DFT results

* InGaZnO4 (amorphous), O atom (of a hydroxyl; neighbours Zn at 2.04 Å (which has 5 O), Ga at 2.17 Å (6 O), In at 2.32 Å (6 O); H at 0.986 Å; 0.99 Å from the defect) at interstitial H (charge +1; as a hydroxyl; nearest metals Zn at 2.2 Å, In at 2.6 Å, Ga at 2.7 Å, In at 2.8 Å and Ga at 2.9 Å): r2SCAN with a full core hole (remark: such values missed their lab check; a learned potential made the glass) shift of the onset of the O K-edge absorption (relative to the same atom without the defect) 1.37 eV, shift of the centroid of the O K-edge absorption (relative to the same atom without the defect) 0.58 eV